Calculated properties

CoAuAgIn [I-4m2], at 6 GPa | AM05 | density of states within about 0.4 eV of the Fermi energy: 0.786 states/eV per atom | highest spin magnetic moment among all atomic sites: 1.060 Bohr magnetons
Gd3YCd12 [P-6m2] | HSE06 | density of states within about 0.4 eV of the Fermi energy: 0.429 states/eV per atom | spin polarisation in the vicinity of the Fermi level: -6.59 % | highest spin magnetic moment among all atomic sites: 7.270 Bohr magnetons